DFT results

We ran DD-PBE0 on HSE06 geometries on a pair made of a nitrogen-on-oxygen substitution and a vacancy on the zinc sublattice in indium gallium zinc oxide (InGaZnO4) in #10 (Ga and Zn ordered in rows, charge -2, spin 1/2, on the O site with 2 Ga and 2 Zn at a mean 2.03 Å, about Cs symmetry, nucleus: O with 2 Ga at 1.82 Å and 1 Zn at 2.15 Å, 3.09 Å from the atom with the most spin) and found that its isotropic ¹⁷O HFCC is -3.28 MHz, its anisotropic part b of the ¹⁷O hyperfine interaction (A∥ = a_iso + 2b) is -1.48 MHz, its ¹⁷O nuclear quadrupole coupling e²Qq/h is -5.42 MHz and its integrated spin magnetization in the atom's Voronoi volume is 0.007 electrons.

We ran scalar-relativistic r²SCAN on an isolated neutral Be–W atom pair (head-on impact, CM-frame energies, lowest electronic state obtained) (remark: not checked against measurements) and found that its r_min(E = 300 eV) is 0.579 Å, its r_min(E = 1000 eV) is 0.3863 Å and its r_min(E = 3000 eV) is 0.2472 Å.

When a slab model of the orthorhombic Pca21 HfO2 (111) surface (free-standing, 5 cation layers) (polar axis along c, 3 H2O adsorbed on each surface per 45 Å² cell) is calculated with r²SCAN+rVV10 (remark: not checked against measurements), the d_avg(OH–cation) for 2-fold coordination at the positive polar surface is 2.14 Å, the mean Bader charge on OH bonded to 2 cations at the positive polar face is -0.69 e, the d_avg(OH–cation) for 3-fold coordination at the positive polar surface is 2.32 Å, the mean Bader charge on OH bonded to 3 cations at the positive polar face is -0.71 e, the average bond length of H2O coordinated to 1 cation on the positively polarized surface is 2.32 Å and the mean Bader charge of H2O ligands bound to 1 cation on the face at the positive end of the polarization is -0.01 e.

We ran r²SCAN on a free-standing (111) slab, 1.15 nm thick, of aluminium (Al) in #225 (thickness: 5 atomic layers, top-side adsorbate: ordered O at 7.3 atoms/nm², temperature: 300 K, transport direction: [1-21]) (remark: not checked against measurements) and found that its ballistic conductance divided by width (G_b/W) is 12.7 G₀/nm, its ballistic conductance per unit cross-sectional area is 0.853 ×10¹⁵ S/m², its ballistic conductance per unit area relative to bulk is 0.599, its relative conductivity σ/σ_bulk (constant-τ approximation, same τ for both) is 0.350 and its ballistic conductance ratio G/G_clean (same crystallographic direction) is 0.596.

We ran PBEsol on rescaled r²SCAN geometries on the Al_Ru–Al_Ru defect pair in ruthenium metal (Ru) in #194 (separated by 2.74 Å, their lattice sites by 2.65 Å, 4 host atoms adjacent to both, 96-site supercell) (remark: the same calculation in r2SCAN missed its lab check on indium's pairs in Cu and Ag; the interaction reaches far, so further shells and periodic images may matter) and found that its binding energy (positive for attraction) is 0.090 eV.

When a surface Cu atom (bonded to 9 Cu, and to O of the adsorbate; level with the adsorbate-free surface's top heavy atom; one of 2 alike) beside intact adsorbed W(CO)6 on Cu(111) (clean surface) (coverage 1.14 × 10¹⁴ cm⁻²) is calculated with RPBE ΔSCF on r²SCAN+rVV10 geometries (remark: its lab check passed, but had no case like this; at best metastable, as a reacted form is lower), the E_B(Cu 2p3/2) (E_F = 0, calibrated to one experimental line) is 932.62 eV and the ΔE_B(Cu 2p3/2) relative to the substrate line is -0.19 eV.

We ran DFT-LDA on wurtzite AlN alloyed with Zn and Zr at 12.5% and 12.5% of the cation sites, respectively (zero stress, one Al36Zn6Zr6N48 special quasirandom structure (SQS), single-domain) (remark: the same calculation in r2SCAN+rVV10 missed its lab check) and found that its piezoelectric charge coefficient (d33) is 14.4 pm/V, its piezoelectric charge coefficient (d31) is -5.5 pm/V, its piezoelectric charge coefficient (d15) is -3.5 pm/V and its piezoelectric strain coefficient d33,f of a laterally clamped film, along c is 9.11 pm/V.

We ran rev-vdW-DF2 on the dissociation step *SiH3SiH2SiH2 → *SiH2SiH2 + *SiH3 on the (100) facet of CoSi terminated by both Co and Si (remark: this method missed its lab check; an adsorbate has partly split) and found that its reaction barrier measured from the adsorbed reactant is 0.41 eV.

We ran r²SCAN+rVV10//rev-vdW-DF2 on SiH3SiHSiH3 on Ni/Si-terminated NiSi(111) with 2.6 preadsorbed Si atoms per nm² (A = 1.16 nm²) (remark: the same calculation in rev-vdW-DF2 missed its lab check on clean surfaces) and found that its formation energy w.r.t. SiH4(g) + H2(g) is -0.87 eV and its adsorption energy difference from the bare surface (positive if weaker) is 0.36 eV.

When a Si atom (bonded to 2 H and 2 Cl, and to N of the surface) of intact adsorbed SiH2Cl2 on Si(100)(2×1) with 0.5 ML NH2 and 0.5 ML H paired on each dimer, with NH2 confined to one side of the row (coverage 0.85 × 10¹⁴ cm⁻²) is calculated with r²SCAN ΔSCF on r²SCAN+rVV10 geometries (remark: its lab check passed, but had no case like this; at best metastable, as a reacted form is lower), the Si 2p3/2 XPS binding energy referred to the vacuum level of the surface before adsorption and calibrated to a single measured peak is 106.01 eV, the ΔE_B(Si 2p3/2) relative to the substrate line is 2.76 eV, the initial-state contribution to the Si 2p3/2 core-level shift relative to the substrate peak is 1.28 eV and the Si 2p3/2 core-level shift from the substrate line (final-state part only) is 1.48 eV.

When an N atom (in C4H13N2Si; bonded to 2 C and Si; accepting an H bond from O) of the adsorbed product of the step O-H* + SiH(NMe2)3 → O-SiH(NMe2)2* + HNMe2 on α-cristobalite SiO2(101) with 4.9 single silanols per nm² (coverage 0.61 per nm²) is calculated with r²SCAN ΔSCF on r²SCAN+rVV10 geometries (remark: not checked against measurements; the product may have lower forms), the N 1s BE shift relative to N coordinated to 2 C and one Si in tris(dimethylamino)silane (TDMAS) vapor is 0.74 eV, the ΔBE_initial(N 1s) vs. N bonded to 2 C and Si in SiH(NMe2)3(g) is 1.40 eV and the final-state (screening) part of the N 1s shift (relative to N bonded to 2 C and Si in gaseous SiH(NMe2)3) is -0.66 eV.

We ran LAK on CuAl2-type RhZr2 (r2SCAN-optimized geometry) (remark: the lattice has imaginary phonons at 295 K in one or more functionals) and found that its ballistic conductance per unit area across the (001) plane is 0.589 ×10¹⁵ S/m², its ballistic conductance per unit area across the (100) plane is 0.718 ×10¹⁵ S/m², its ballistic conductance per unit area across the (110) plane is 0.700 ×10¹⁵ S/m², its ballistic conductance per unit area across the (101) plane is 0.664 ×10¹⁵ S/m² and its ballistic conductance per unit area across the (111) plane is 0.687 ×10¹⁵ S/m².

When gaseous HfH(vinyl)3⁺ (doublet, rearranged, cation of: hydridotrivinylhafnium) is calculated with ωB97X-D3(BJ), the zero-point energy correction is 3.659 eV.

When the reaction O-[C3H9Si]* + Ru(EtCp)2 → O-Ru(EtCp)* + [C3H9Si]EtCp (Ru(EtCp)2 = bis(ethylcyclopentadienyl)ruthenium) at a full inhibitor layer of (dimethylamino)trimethylsilane (bound by SiMe3(NMe2) + H* → SiC3H9* + C2H7N; 3.9 per nm²) on non-crystalline Ta2O5 with 4.7 surface OH groups per square nanometer (supercell area of 1.27 nm²) is calculated with rev-vdW-DF2//r²SCAN+rVV10 (remark: not checked against measurements; crowded by its periodic images; from a constrained structure, not a true saddle; one patch of a glass that a learned potential made; the slab has a lower form), the activation barrier relative to the adsorbed state is 6.61 eV.

We ran r²SCAN ΔSCF on r²SCAN+rVV10 geometries on a C atom (in C4H9S; bonded to 2 H, C and S) of reacted BuSH (split into C4H9S (on Mo) and H (on Mo)) on Mo(110) (clean surface) (coverage 0.89 × 10¹⁴ cm⁻²) (remark: its lab check passed, but had no case like this; other products may be lower) and found that its E_B(C 1s) (E_F = 0, calibrated to one experimental line) is 284.82 eV.

When the reaction N-H* + SiH(NMe2)3 → N-SiH(NMe2)2* + HNMe2 (SiH(NMe2)3 = tris(dimethylamino)silane) on amorphous Si3N4 with 4.3×10¹⁴ cm⁻² NH2 and 4.3×10¹⁴ cm⁻² NH (10 Pa gas pressure, 1.16 nm² cell) is calculated with transition-state theory on ωB97M-V//r²SCAN+rVV10 (remark: r2SCAN+rVV10 missed its lab check on sticking probabilities; its edge-sharing tetrahedra may be unusually reactive; one patch of a glass that a learned potential made; the adsorbed and transition states count from slightly different forms of the surface; the slab has a lower form), the log10 of the site-normalised net rate (s⁻¹) at 150 °C, parallel reactions not considered is -8.6, the log10 of the site-normalised net rate (s⁻¹) at 250 °C, parallel reactions not considered is -7.4, the log10 of the site-normalised net rate (s⁻¹) at 350 °C, parallel reactions not considered is -6.6 and the log10 of the site-normalised net rate (s⁻¹) at 450 °C, parallel reactions not considered is -6.1.

We ran GGA-PBEsol on a missing Ir atom in the fcc Ir(311) surface (unreconstructed surface, larger 165-site supercell) (remark: the same calculation in r2SCAN missed its lab check on pure metals' adatoms) and found that its migration energy barrier in the [0-11] direction is 1.70 eV and its migration energy E_m for motion across [0-11] is 1.95 eV.

When the etch step (*Ge)2GeBr2 + HBr(g) → (*Ge)GeBr3 + *GeH (HBr breaking the Ge-Ge back bond; once the site has reacted with 1 Br2) on Ge(100)-(2×1), with one Br on each dimer atom (1.28 nm² cell) is calculated with r²SCAN+rVV10 (remark: this method missed its lab check on barriers; includes the strain of a crowded layer; one ligand starts as a bridge to another atom; other bonds change too), the E_a (from the adsorbed state) is 2.11 eV, the ΔE_TS vs. isolated reactants is 1.91 eV and the reverse barrier is 0.37 eV.

We ran PBE0-D3(BJ)//ωB97X-D3(BJ) on the removal of one hydrogen atom from an isolated InHBr2 molecule to leave InBr2 (remark: not checked against measurements) and found that its bond dissociation energy D_0 is 2.63 eV.

We ran r²SCAN+rVV10 on monoclinic (P21/c) ZrO2 with Si on 6.25% of the cation sites, with the dopants filling adjacent cation planes in turn, normal to the polar phase's c axis (stress-free, Zr30Si2O64 cell) (remark: not checked against measurements; the monoclinic phase is strongly distorted) and found that its shortest edge length of the pseudo-cubic unit cell is 5.126 Å, its intermediate-length cell edge in the pseudocubic setting is 5.140 Å and its largest pseudocubic lattice parameter is 5.378 Å.

We ran HSE06 (partly with r²SCAN force constants) + T-matrix and Boltzmann transport on an antimony-on-silicon substitution in 3C-carborundum in #216 (defects of charge +1, ignoring scattering from mobile carriers) (remark: the same calculation in r2SCAN missed its lab check on dopants that give free carriers; the defect's scattering is probably a little low; may not be converged in the phonon mesh; from a small supercell, whose images affect the defect strongly) and found that its defect concentration for a 10% reduction in lattice thermal conductivity at 300 K is 1.7e+18 per cm³ and its defect concentration for a 50% reduction in lattice thermal conductivity at 300 K is 5e+19 per cm³.

When interstitial H in amorphous In-Zn oxide (In:Zn = 1:5) (150-atom sample no. 6, Fermi level at the conduction band minimum, against ½H2) is calculated with HSE06 (relaxed in HSE06) (remark: a learned potential made the glass; the activation energy is too high, to judge by measurements; the highest saddle's energy is only estimated), the E_f + E_m (lowest formation energy, long-range migration barrier), q = +1 is 0.02 eV.

We ran r²SCAN with HSE06 band edges + a polaron self-interaction correction on an yttrium-on-gallium substitution in α-gallia in #167 and found that its zero-phonon transition energy for electron capture by the q = +1 defect is 3.81 eV, its lattice reorganization energy λ (e⁻ capture, initial q = +1) is 1.34 eV, its mean phonon energy E_ph for capture of an electron by the +1 charge state is 54 meV, its S (Huang–Rhys, lower bound) for e⁻ capture at q = +1 is 24.6, its classical NMP barrier (e⁻ capture, initial charge state +1) is 1.14 eV and its free-to-bound emission linewidth at 300 K (electron capture in charge state +1) is 0.72 eV.

When a substitutional cerium dopant in cubic diamond (carbon) (electrically neutral, 1x10^20 defects/cc) is calculated with r²SCAN + T-matrix and Boltzmann transport (remark: this method missed its lab check), the lattice thermal conductivity at 300 K with a boundary scattering length of 20 nm is 58.9 W/mK, the lattice thermal conductivity at 300 K with a boundary scattering length of 100 nm is 150 W/mK and the lattice thermal conductivity at 300 K with a boundary scattering length of 1000 nm is 265 W/mK.

We ran scalar-relativistic r²SCAN on an isolated neutral Cr–Zr atom pair (lowest-energy state found, with respect to the isolated atoms) (remark: not checked against measurements) and found that its interatomic potential energy U(r) at r = 0.6 Å is 902.7 eV, its interatomic potential energy U(r) at r = 0.7 Å is 525.6 eV and its interatomic potential energy U(r) at r = 0.8 Å is 298.7 eV.

When an O atom (bonded to 2 In, 1 Ga and 1 Zn; 3.92 Å from the defect) at an O vacancy (charge +2; the missing O was bonded to 2 In and 1 Zn; nearest metals In at 2.5 Å, In at 2.5 Å, Zn at 2.6 Å, Ga at 2.7 Å and Ga at 3.4 Å) in amorphous In-Ga-Zn oxide (In:Ga:Zn = 2:1:1) is calculated with r²SCAN (remark: not checked against measurements; a learned potential made the glass; without the cell's charged background, about 0.2 eV higher per unit of positive charge; with the core hole its sign may differ), the initial-state chemical shift of the O 1s binding energy from its mean in the defect-free film is 0.21 eV and the O 1s binding energy shift without final-state effects, relative to the same atom in the absence of the defect is 0.17 eV.

We ran r²SCAN-D4//ωB97X-D3(BJ) on the gas-phase dissociation SbPhCl2 → SbPhCl + Cl (remark: not checked against measurements) and found that its bond dissociation energy D_0 is 3.36 eV.

When an unsupported ultrathin film of alpha-phase Al2O3 (corundum, R-3c) consisting of 8 cation layers parallel to (0001) (1 adsorbed H2O per face per 20 Å² surface unit cell, indices based on a 4.8 × 4.8 × 13.0 Å unit cell) is calculated with PBEsol on r²SCAN+rVV10 geometries (remark: the same calculation in r2SCAN+rVV10 missed its lab check), the surface energy per unit area (mean of both faces, relative to the crystal and free H2O at 0 K) is 0.60 J m-2 and the adsorption energy per H2O relative to the bare film (negative if favorable) is -1.532 eV.

When gaseous CoI3⁺ (quartet, rearranged, cation of: cobalt triiodide) is calculated with ωB97X-D3(BJ), the zero-point energy correction is 0.053 eV.

We ran CCSD(T)//PBE0-D3(BJ) on the gas-phase reaction SnH3(OSiMe3) → SnH2 + SiMe3(OH) (remark: not checked against measurements) and found that its enthalpy of activation, ΔH‡, at T = 298 K for one step is 204.2 kJ mol⁻¹.

When Y on Hf's site in free-standing monolayer 1T-HfS2 is calculated with HSE (remark: depends on the cell's size; such values missed their lab check), the E(+/0) - E_VBM is 0.18 eV, the donor ionization energy (+/0) is 2.00 eV and the vacuum-referenced (+1/0) charge transition level is -6.88 eV.

When the F-transfer step from adsorbed Al(CH3)F2 to the Rh(211) surface, Al(CH3)F2* → Al(CH3)F* + F* is calculated with RPBE//rev-vdW-DF2 (remark: this method puts whole depositions too far uphill), the Δ_rE for separately adsorbed species is 0.86 eV.